Compound  Symmetry  Case  Method  Film refractive index at 248 nm  Thin-film extinction coefficient (k) at λ = 248 nm
triclinic Li5Cu2Ni3O10  P-1, #2  gap: own, wavelength: 248, period: 100, width: 30, height: 150  r²SCAN, with independent particles  1.31  1.25